DFT results

- orthorhombic Na3AlTe3 (Cmc21, no. 36): r2SCAN+rVV10 magnetization M 0.0 μB/atom
- trigonal K2Sc9Te10 (P-3m1, no. 164): r2SCAN+rVV10 (remark: the magnetic order is undecided) magnetization M 0.1 μB/atom
- β-Ge3N4: r²SCAN magnetization M 0.0 μB/atom
- trigonal InTe3 (P-3m1, no. 164): r2SCAN+rVV10 magnetization M 0.0 μB/atom
- YNb3O6 (Cmc21): r²SCAN magnetization M 0.0 μB/atom
- orthorhombic CuNi(CN)4 (Cmcm, no. 63): r2SCAN+rVV10 magnetization M 0.0 μB/atom
- Ca2ZnGa (Pmc21): r²SCAN magnetization M 0.0 μB/atom
- Mg4TiMo3O12 (Cm): r²SCAN magnetization M 0.0 μB/atom
- triclinic Li2YSiN3 (P-1, no. 2): r²SCAN magnetization M 0.0 μB/atom
- Cr31Rh5Al4 (P4/mmm): r²SCAN magnetization M 0.1 μB/atom
- tetragonal Fe7Au (P4/mmm, no. 123): r²SCAN magnetization M 0.0 μB/atom
- CoGaS3 (P-3m1): r2SCAN+rVV10 magnetization M 0.0 μB/atom
- hexagonal Ni3In2Sb (P6/mmm, no. 191): r²SCAN magnetization M 0.0 μB/atom
- triclinic VMo3O8 (P1, no. 1): r²SCAN magnetization M 0.0 μB/atom
- tetragonal BaIn2Al2 (I4/mmm, no. 139): r2SCAN+rVV10 magnetization M 0.0 μB/atom
- rhombohedral LuYCu2O4 (R-3m, no. 166): optB86b-vdW magnetization M 0.0 μB/atom